* β-brass (CuZn): DFT (PBEsol) (remark: doubtful) electrical resistivity at 300 K 4.4 μΩ-cm [measured: resistivity = 5 μΩ cm]